DFT results

We ran ωB97X-D3(BJ) on gaseous GeHBr3⁺ (doublet, cation of: tribromogermane) and found that its Ge-H internuclear distance is 1.514 angstrom, its shortest central atom–ligand distance d(Ge–Br) is 2.207 angstrom, its maximum Ge–Br distance (central atom to ligand) is 2.332 angstrom, its Br-Ge-Br bond angle (min.) is 77 degrees, its widest angle at germanium between two Ge–Br bonds is 113 degrees and its smallest Br–Ge–H bond angle is 112 degrees.
When InMe3 adsorbed on bare CoSi2(111), ending in a Si-Co-Si trilayer (coverage 0.91 per nm², intact) is calculated with vdW-DF2 (remark: not checked against measurements; at best metastable, as a reacted form is lower in r2SCAN+rVV10), the adsorption energy, defined as E(adsorbate/surface) − E(surface) − E(free adsorbate) is -0.57 eV.